Computed values

crystal; space group; case; functional; result
Bi2InGaO6; P-6m2; -; LDA; volume 14.2 Å3/atom
ordered Ga0.5Al0.5N; #123; -1% uniaxial strain along [001]; PET-OMAD-S (machine-learned potential); "energy relative to the unstrained structure 0.739 meV per atom; uniaxial tensile stress (negative in compression) -2.769 GPa"